Relaxed structures from a DFT study of the gas-phase abstraction Pt(MeCp)(CH3)3 + O → Pt(cyclo[C(CH2)CHCHCHCH])(CH3)3 + OH

They can include metastable forms and fragments. Learned potentials proposed many of the starting structures.

The products' complex (9 C, 16 H, 1 O and 1 Pt atoms, triplet), relaxed in ωB97X-D3(BJ):
27
pbc="F F F"
Pt -0.254 0.014 0.432
C -1.173 -1.509 -0.598
H -2.266 -1.4 -0.629
H -0.931 -2.469 -0.117
H -0.786 -1.527 -1.63
C -1.879 1.222 0.069
H -1.603 2.027 -0.632
H -2.202 1.694 1.01
H -2.733 0.668 -0.347
C -1.349 -0.699 2.01
H -1.318 0.044 2.822
H -0.907 -1.644 2.362
H -2.396 -0.878 1.731
C 2.075 -0.685 -1.954
H 1.943 -0.124 -2.882
H -0.894 0.709 -2.18
H 2.348 -1.74 -2.009
C 1.858 -0.063 -0.7
C 1.938 -0.691 0.609
H 2.23 -1.724 0.794
C 1.713 0.31 1.595
H 1.74 0.156 2.674
C 1.4 1.537 0.94
H 1.192 2.49 1.423
C 1.468 1.303 -0.474
H 1.307 2.043 -1.258
O -0.524 0.933 -3.061

The reactants' complex (9 C, 16 H, 1 O and 1 Pt atoms, triplet), relaxed in ωB97X-D3(BJ):
27
pbc="F F F"
Pt -0.428 -0.388 -0.521
C 0.554 -2.081 -0.08
H 0.648 -2.723 -0.965
H 1.554 -1.826 0.299
H -0.048 -2.576 0.695
C 0.948 -0.192 -2.072
H 1.996 -0.155 -1.733
H 0.866 -1.022 -2.789
H 0.74 0.741 -2.625
C -1.593 -1.379 -1.861
H -2.446 -1.825 -1.331
H -1.04 -2.156 -2.406
H -1.961 -0.631 -2.584
C 0.176 -0.107 2.719
H 0.363 0.444 3.655
H 0.971 -0.855 2.594
H -0.79 -0.626 2.808
C 0.145 0.851 1.569
C 1.112 1.053 0.584
H 2.073 0.544 0.525
C 0.772 2.287 -0.128
H 1.344 2.705 -0.957
C -0.426 2.796 0.403
H -0.961 3.676 0.045
C -0.833 1.951 1.436
H -1.744 2.031 2.03
O -1.994 -0.537 0.689
